compound & system & theory & remark & result \\
\hline
amorphous SiO2 surface bearing 4.1 OH groups per nm² & reaction O-H* + MoCl5 → O-MoCl4* + HCl at a full inhibitor layer of (3-aminopropyl)triethoxysilane (bound by APTES + H* → SiC7H18NO2* + C2H6O; 1.4 per nm²), less one molecule per cell,, 1.45 nm² supercell & r2SCAN+rVV10 & not checked against measurements; an unconfirmed saddle; one patch of a glass that a learned potential made; the slab has a lower form & transition-state energy (relative to the separated reactants) -0.37 eV; activation barrier (from the adsorbed state) 1.11 eV; shift of the transition-state energy by the inhibitor (inhibited less uninhibited surface, each at its best site) 0.04 eV \\
amorphous HfO2 surface bearing 6.7 OH groups per nm² & reaction O-H* + HfCp(NMe2)3 → O-Hf(C5H5)(NMe2)2* + HNMe2 (HfCp(NMe2)3 = (cyclopentadienyl)tris(dimethylamido)hafnium) at a full inhibitor layer of aniline (bound by aniline + OH* → C6H6N* + H2O; 4.2 per nm²), less one molecule per cell,, 1.19 nm² supercell & optB88-vdW//r2SCAN+rVV10 & not checked against measurements; a surface atom is drawn up, over an unknown barrier; an unconfirmed saddle; one patch of a glass that a learned potential made & transition-state energy (relative to the separated reactants) 0.23 eV; activation barrier (from the adsorbed state) 1.29 eV; shift of the transition-state energy by the inhibitor (inhibited less uninhibited surface, each at its best site) 1.96 eV \\
bare W(110) & reaction Mo(NMe2)4 → Mo(NMe2)3* + NMe2* (Mo(NMe2)4 = tetrakis(dimethylamido)molybdenum) at a full inhibitor layer of bis(dimethylamino)dimethylsilane (bound by SiMe2(NMe2)2 → SiC4H12N* + C2H6N*; 1.3 per nm²), 1.48 nm² cell & optB88-vdW//r2SCAN+rVV10 & not checked against measurements; the inhibitors move aside, over an unknown barrier & transition-state energy (relative to the separated reactants) 1.74 eV; activation barrier (from the adsorbed state) 2.58 eV; shift of the transition-state energy by the inhibitor (inhibited less uninhibited surface, each at its best site) 5.91 eV \\
NH2/NH-terminated amorphous Si3N4 (4.3 NH2/nm², 4.3 NH/nm²) & reaction [C5H9O2]* + Mo(CO)6 → [C5H9O2]Mo(CO)5* + CO at a full inhibitor layer of pivalic acid (bound by tBuCOOH + NH2* → C5H9O2* + NH3; 3.4 per nm²), 1.16 nm² supercell & optB88-vdW//r2SCAN+rVV10 & not checked against measurements; from a constrained structure, not a true saddle; its edge-sharing tetrahedra may be unusually reactive; one patch of a glass that a learned potential made; the slab has a lower form & transition-state energy (relative to the separated reactants) 1.25 eV; activation barrier (from the adsorbed state) 1.74 eV \\
bare TiN(100) & reaction Mo(PhEt)2 → C16H19Mo* + H* (by C-H scission, on the surface's metal atoms; Mo(PhEt)2 = bis(ethylbenzene)molybdenum) at a full inhibitor layer of butanal (bound by butanal → C4H7O* + ½ H2; 5.6 per nm²), less one molecule per cell,, 1.78 nm² cell & r2SCAN+rVV10 & not checked against measurements; from a constrained structure, not a true saddle & transition-state energy (relative to the separated reactants) 1.58 eV; activation barrier (from the adsorbed state) 2.51 eV; shift of the transition-state energy by the inhibitor (inhibited less uninhibited surface, each at its best site) 1.65 eV \\
amorphous SiCN:H dielectric whose H atomic fraction is 39% (represented by Si36N22C28H54) & reaction Si-N + HBr → Si-Br + H-N of one molecule with one Si-N bond, single reaction site chosen for low E_product, 1.79 Å bond, first shell of attacked Si: 4 N, of leaving N: 3 Si, θ at N = 112° and 127° relative to the bond & rev-vdW-DF2 on r2SCAN+rVV10 geometries & barely checked against measurements; the glass is a bond-switching model; probably about 0.2 eV too low, to judge by coupled cluster on molecules & transition-state energy (relative to the free gas and the empty glass) 3.44 eV; activation barrier (from the molecule's lowest state beside the bond) 3.79 eV \\
bare Ru(0001) surface & reaction Ru(chd)(CO)3 → C9H7O3Ru* + H* (by C-H scission; Ru(chd)(CO)3 = tricarbonyl(1,3-cyclohexadiene)ruthenium) at a full inhibitor layer of acetic acid (bound by AcOH → C2H3O2* + ½ H2; 7.6 per nm²), less one molecule per cell,, 1.57 nm² supercell & rev-vdW-DF2//r2SCAN+rVV10 & not checked against measurements & transition-state energy (relative to the separated reactants) 1.53 eV; activation barrier (from the adsorbed state) 1.89 eV; shift of the transition-state energy by the inhibitor (inhibited less uninhibited surface, each at its best site) 3.93 eV \\
amorphous Al2O3 surface bearing 7.2 OH groups per nm² & reaction InCp → In* + C5H5* (InCp = (cyclopentadienyl)indium), 1.11 nm² supercell & HSE06-D3(BJ)//r2SCAN+rVV10 & r2SCAN+rVV10 missed its lab check on barriers; a higher saddle may lie on the way; one patch of a glass that a learned potential made; other bonds change too; the slab has a lower form & transition-state energy (relative to the separated reactants) -0.18 eV \\
amorphous SiOCN with 11% H (modelled as Si40O40N18C10H14) & reaction Si-C + H2 → Si-H + H-C of one molecule with one Si-C bond, at one 1.83 Å bond picked as typical, with the attacked Si bonded to 1 O, 1 N and 2 C, and the leaving C to 4 Si at angles of 105°, 107° and 117° to the bond & r2SCAN on r2SCAN+rVV10 geometries & barely checked against measurements; the glass is a bond-switching model; other bonds change too; probably about 0.2 eV too low, to judge by coupled cluster on molecules & transition-state energy (relative to the free gas and the empty glass) 3.23 eV; activation barrier (from the molecule's lowest state beside the bond) 3.28 eV \\
hydroxylated m-ZrO2(-111) with 4.5 × 10¹⁴ bridging OH/cm² & reaction O-H* + HfCpCl3 → O-Hf(C5H5)Cl2* + HCl (HfCpCl3 = trichloro(cyclopentadienyl)hafnium), 1.33 nm² supercell & rev-vdW-DF2//r2SCAN+rVV10 & r2SCAN+rVV10 missed its lab check on barriers; a higher saddle may lie on the way; an unconfirmed saddle & transition-state energy (relative to the separated reactants) -1.08 eV \\
amorphous Ta2O5 with 4.7 OH per nm² & reaction O-H* + Ru(EtCp)2 → O-Ru(EtCp)* + EtCpH (Ru(EtCp)2 = bis(ethylcyclopentadienyl)ruthenium) at a full inhibitor layer of butanethiol (bound by BuSH + OH* → C4H9S* + H2O; 3.1 per nm²), 1.27 nm² cell & r2SCAN+rVV10 & not checked against measurements; from a constrained structure, not a true saddle; one patch of a glass that a learned potential made; the slab has a lower form & transition-state energy (relative to the separated reactants) 0.67 eV; activation barrier (from the adsorbed state) 1.51 eV; shift of the transition-state energy by the inhibitor (inhibited less uninhibited surface, each at its best site) 0.53 eV \\
bare C54-phase TiSi2(001) & reaction [C4H9S]* + Ru(tmm)(CO)3 → [C4H9S]Ru(tmm)(CO)2* + CO (Ru(tmm)(CO)3 = tricarbonyl(trimethylenemethane)ruthenium) at a full inhibitor layer of butanethiol (bound by BuSH → C4H9S* + H*; 5.1 per nm²), 1.57 nm² supercell & optB88-vdW//r2SCAN+rVV10 & not checked against measurements; a structure isn't fully relaxed; from a constrained structure, not a true saddle; the slab has a lower form & transition-state energy (relative to the separated reactants) 3.98 eV; activation barrier (from the adsorbed state) 4.54 eV \\
bare Pt(111) surface & reaction MoCl5 → MoCl4* + Cl* at a full inhibitor layer of ethanol (bound by EtOH → C2H5O* + ½ H2; 4.2 per nm²), 1.67 nm² supercell & rev-vdW-DF2//r2SCAN+rVV10 & not checked against measurements; from a constrained structure, not a true saddle; the reference layer relaxed to a lower form & transition-state energy (relative to the separated reactants) -0.48 eV; activation barrier (from the adsorbed state) 0.31 eV; shift of the transition-state energy by the inhibitor (inhibited less uninhibited surface, each at its best site) 1.88 eV \\
dimerized Si(100)-(2×1) surface saturated with one H atom per dimer atom & reaction [C4H9O3P]H* + Ru(EtCp)2 → [C4H9O3P]Ru(EtCp)* + EtCpH (Ru(EtCp)2 = bis(ethylcyclopentadienyl)ruthenium) at a full inhibitor layer of butylphosphonic acid (bound by BuPO3H2 + H* → PC4H10O3* + H2; 5.1 per nm²), less one molecule per cell,, 1.18 nm² supercell & HSE06-D3(BJ)//r2SCAN+rVV10 & not checked against measurements; a higher saddle may lie on the way & transition-state energy (relative to the separated reactants) 3.61 eV; activation barrier (from the adsorbed state) 4.36 eV \\